First-principles data

GGA-PBEsol gives tetragonal InMo3 in P4/mmm a minimum optical phonon frequency ω_min at the Γ point (imaginary modes negative) of 121.5 cm^-1.
r²SCAN gives B1 scandium nitride ((110) in-plane biaxial strain of -1.5%) a minimum optical phonon frequency ω_min at the Γ point (imaginary modes negative) of 302.6 cm^-1.
SevenNet-0 (machine-learned potential) gives monoclinic Ga2Cu2SSe3 in C2 a minimum optical phonon frequency ω_min at the Γ point (imaginary modes negative) of 56.04 cm^-1.
LDA predicts that skippenite (Bi2Se2Te) in R-3m ((0001) in-plane biaxial strain of +0.75%) has a minimum optical phonon frequency ω_min at the Γ point (imaginary modes negative) of 45.83 cm^-1.
GGA-PBEsol gives tetragonal Zn4RuTi3 in P4/mmm a minimum optical phonon frequency ω_min at the Γ point (imaginary modes negative) of 52.43 cm^-1.
r²SCAN predicts that tetragonal Mn3Nb2V in P4/mmm has a minimum optical phonon frequency ω_min at the Γ point (imaginary modes negative) of 107.5 cm^-1.
PET-OMat-S (machine-learned potential) gives tetragonal SnTi2LaC in P4/mmm a minimum optical phonon frequency ω_min at the Γ point (imaginary modes negative) of -71.94 cm^-1.
PET-OMAD-S+D3(BJ) (machine-learned potential) predicts that γ-H4NBr in P4/nmm (+0.75% axial strain in the [100] direction) has a minimum optical phonon frequency ω_min at the Γ point (imaginary modes negative) of 66.90 cm^-1.